DFT-r2SCAN run on V6MnGe [Pm-3] finished: largest site-resolved magnetic moment = 2.31 μ_B, magnetization = 0.01 T, magnitude of the spin polarization at the Fermi level = 2 %, magnetic energy difference ΔE = E_other − EFM (lowest-energy other order) = 85 meV per magnetic atom
derived from AMSET without the carriers' screening of phonons (r2SCAN's bands fitted to HSE06's, with spin-orbit coupling), and from the phonons' Boltzmann equation (r2SCAN+rVV10) run on SrCa(O2)2 [No. 5] finished: maximum p-type thermoelectric figure of merit at 600 K (κL scaled from 300 K) = 0.031
DFT-r2SCAN run on Y2Ni4ZnSi3 [No. 115] finished: increase in Raman shift of the highest-energy Raman-allowed mode under a linear compression of 1% = 22.6 cm^-1
DFT-r2SCAN run on Sc2Fe3Ir [No. 194] finished: formation energy per atom = -0.44 eV/atom